DFT results

When Mg4CdZnO6 (magnesium cadmium zinc oxide) [P-3m1] (uniaxial [0001] strain of -2.4%, laterally clamped) is calculated with r2SCAN, the elastic strain energy is 6.458 meV/atom and the uniaxial tensile stress (negative in compression) is -8.376 GPa.

We ran rVV10 on Sn3PtS6Se2 [P3m1] (+2.4% [11-20] uniaxial strain) and found that its elastic strain energy is 4.135 meV/atom and its uniaxial tensile stress (negative in compression) is 2.268 GPa.

We ran PBEsol on Ge5Si3 [Pm] (+3.6% biaxial strain in the (001) plane) and found that its elastic strain energy is 29.45 meV/atom and its mean biaxial stress (tension positive) is 5.680 GPa.

We ran PET-OMat-S+D3(BJ) (machine-learned potential) on PtSSe [C2/m] (+2.4% biaxial strain in the (100) plane, other dimensions held) and found that its elastic strain energy is 14.52 meV/atom and its mean biaxial stress (tension positive) is 4.428 GPa.

When A15 V3Ga [Pm-3n] (+3% biaxial strain in the (001) plane) is calculated with PET-MAD-S 1.6 (machine-learned potential), the elastic strain energy is 15.13 meV/atom and the mean biaxial stress (tension positive) is 6.420 GPa.

We ran PET-MAD-S 1.6 (machine-learned potential) on Bi2Se3 [P21/m] (-3% biaxial strain in the (100) plane) and found that its elastic strain energy is 10.69 meV/atom and its mean biaxial stress (tension positive) is -1.785 GPa.

When ZrTiSnS6 (zirconium titanium tin sulfide) [P3m1] (-2% [11-20] uniaxial strain) is calculated with rVV10, the elastic strain energy is 3.430 meV/atom and the uniaxial tensile stress (negative in compression) is -2.529 GPa.

When chalcopyrite CuGaTe2 (+1.5% [110] uniaxial strain) is calculated with PBEsol, the elastic strain energy is 1.345 meV/atom and the uniaxial tensile stress (negative in compression) is 1.068 GPa.

We ran PBEsol on Ag4S3O3 [P1] (+2% biaxial strain in the (100) plane, other dimensions held) and found that its elastic strain energy is 5.900 meV/atom and its mean biaxial stress (tension positive) is 2.814 GPa.

When Cd3STe2 [Imm2] (-3% biaxial strain parallel to (001)) is calculated with PET-OMAD-S+D3(BJ) (machine-learned potential), the elastic strain energy is 7.162 meV/atom and the mean biaxial stress (tension positive) is -1.301 GPa.

When Mg2EuAs2 (magnesium europium arsenide) [P-3m1] (-1.5% biaxial strain parallel to (0001)) is calculated with CHGNet 0.3.0 (machine-learned potential), the elastic strain energy is 2.625 meV/atom and the mean biaxial stress (tension positive) is -1.166 GPa.

When NbCoSi (niobium cobalt silicide) [F-43m] (+3% [111] uniaxial strain) is calculated with LDA, the elastic strain energy is 11.25 meV/atom and the uniaxial tensile stress (negative in compression) is 8.432 GPa.

We ran r2SCAN on BaMgB2O5 [C2] (-0.5% biaxial strain in the (100) plane) and found that its elastic strain energy is 0.236 meV/atom and its mean biaxial stress (tension positive) is -0.573 GPa.

When CaBi2O6 (calcium bismuth oxide) [P-31m] ((0001) biaxial strain, ε∥ = +1%, ε⊥ = 0) is calculated with PBEsol, the elastic strain energy is 2.573 meV/atom and the mean biaxial stress (tension positive) is 2.742 GPa.

We ran r2SCAN on In3GaN2As2 [Cm] (-0.5% biaxial strain parallel to (010)) and found that its elastic strain energy is 0.571 meV/atom and its mean biaxial stress (tension positive) is -0.926 GPa.

When InTaO4 [Cmmm] (+2% uniaxial strain along [100]) is calculated with LDA, the elastic strain energy is 6.095 meV/atom and the uniaxial tensile stress (negative in compression) is 8.641 GPa.

When rhombohedral graphite (C) (strained +1.12% in shear between [1-100] and [11-20]) is calculated with r2SCAN+rVV10, the elastic strain energy is 1.575 meV/atom and the shear stress τ is 5.163 GPa.

When MgCdS2 (magnesium cadmium sulfide) [P-4m2] (-3.6% biaxial strain parallel to (001)) is calculated with PET-OMat-S+D3(BJ) (machine-learned potential), the elastic strain energy is 9.719 meV/atom and the mean biaxial stress (tension positive) is -1.878 GPa.

When SiTe2 [Ibam] (+1.5% biaxial strain in the (001) plane) is calculated with LDA, the elastic strain energy is 1.080 meV/atom and the mean biaxial stress (tension positive) is 0.458 GPa.

When Ga3Al2N4P [Cm] (-2% biaxial strain parallel to (010)) is calculated with PET-OMat-S (machine-learned potential), the elastic strain energy is 9.306 meV/atom and the mean biaxial stress (tension positive) is -5.953 GPa.

We ran r2SCAN on Sn2Si3Ge3 [Pm] (+1% [001] uniaxial strain) and found that its elastic strain energy is 0.991 meV/atom and its uniaxial tensile stress (negative in compression) is 1.300 GPa.

We ran MACE-MPA-0 (machine-learned potential) on the Zr-Cd-Ga compound Zr4CdGa [I422] (-1% [110] uniaxial strain) and found that its elastic strain energy is 0.458 meV/atom and its uniaxial tensile stress (negative in compression) is -0.670 GPa.

We ran PBEsol on Al2GeS [I-42d] (-1.5% biaxial strain in the (110) plane, other dimensions held) and found that its elastic strain energy is 5.073 meV/atom and its mean biaxial stress (tension positive) is -2.561 GPa.

When MnFe2ZnN [P4/mmm] (+1% biaxial strain in the (110) plane) is calculated with PET-OMat-S (machine-learned potential), the elastic strain energy is 1.239 meV/atom and the mean biaxial stress (tension positive) is 1.807 GPa.